Computed values

According to DFT-r2SCAN, Ni3Fe2TeO9 in P63cm has an atomic volume of 10 Å3/atom.